First-principles data

Li3Zn2SbO6 [C2/m, monoclinic], (010) face, 13.4 Å thick | DFT (LDA) | ionization potential: 5.92 eV
SnSSe, neutral S vacancy in a sheet, 36-atom cell | DFT-PBE (remark: doubtful) | ionization potential: 5.57 eV
BaCd2Sb2 [P-3m1, trigonal], (11-20) face, 9.7 Å thick | PBE+D4 | ionization potential: 3.79 eV
Ga2AlP3 [I-4m2, tetragonal], (100) face, 7.7 Å thick | DFT-PBEsol | ionization potential: 5.50 eV
InGa2Al2Sb5 [Imm2, orthorhombic], (100) face, 4.5 Å thick | PBE+D3 | ionization potential: 4.91 eV
CdSnSb2 [R3m, rhombohedral], (11-20) face, 4.7 Å thick | DFT-PBE | ionization potential: 4.92 eV
NaS2 [I-42d, tetragonal], (110) face, 10.3 Å thick | optB88-vdW | ionization potential: 5.40 eV
In3PSb2 [P3m1], (11-20) surface, 4.5 Å film | DFT-PBE | ionization potential: 4.82 eV